Simulation summary

DFT-r2SCAN predicts that YNiIO6 (P312, no. 149) has an effective mass of holes in the a–b plane of 5.5 m₀ and a hole effective mass along c of 44 m₀. DFT-r2SCAN predicts that PrErCu2O2S2 (P4mm, no. 99) has an effective mass of holes in the a–b plane of 0.96 m₀ and a hole effective mass along c of 4.2 m₀. DFT-r2SCAN predicts that Na5MoO4N (Cmcm, no. 63) has a hole effective mass along the a axis of 10 m₀, a hole effective mass along c of 11 m₀ and a hole effective mass along [010] of 37 m₀. DFT-r2SCAN predicts that Li2DyIO6 (R-3, no. 148) has an effective mass of holes in the a–b plane of 6.1 m₀ and a hole effective mass along c of 3.3 m₀. r2SCAN+rVV10 gives SrCaI4 (P2/m, no. 10) an effective hole mass along a direction tilted 2° from the normal to the b–c plane of 0.48 m₀, a hole effective mass along [010] of 1.8 m₀ and an effective mass of holes at 2° to the c-axis of 1.9 m₀. r2SCAN+U predicts that Sr6YCr(BO3)6 (R-3, no. 148) has an effective mass of holes in the a–b plane of 21 m₀ and a hole effective mass along c of 20 m₀. r2SCAN+rVV10 gives NaPbYBr6 (P-31c, no. 163) an effective mass of holes in the a–b plane of 0.77 m₀ and a hole effective mass along c of 0.79 m₀. r2SCAN+rVV10 gives C7H4Ag2O6S (C2/c, no. 15) a hole effective mass along c of 1.8 m₀. r2SCAN+rVV10 predicts that Al2SbAs (P-4m2) has an effective mass of holes in the a–b plane of 0.32 m₀ and a hole effective mass along c of 0.50 m₀. r2SCAN+U+rVV10 predicts that TlCrGe2Cl8 (P-3, no. 147) has an effective mass of holes in the a–b plane of 4.1 m₀ and a hole effective mass along c of 4.0 m₀. r2SCAN+U gives Na2CrSiO4(CO3) (P21/m, no. 11) a hole effective mass along [010] of 1.8 m₀ and a hole effective mass along the a axis of 5.6 m₀. r2SCAN+U gives La2CoPtO6 (R-3) an effective mass of holes in the a–b plane of 2.3 m₀ and a hole effective mass along c of 2.9 m₀.